DFT results

Crystal & Symmetry & System & Theory & Surface energy per unit area [J/m^2] \\
\hline
Pd$_4$YCa$_3$ & Im-3m & (110) surface & r²SCAN & 0.84 \\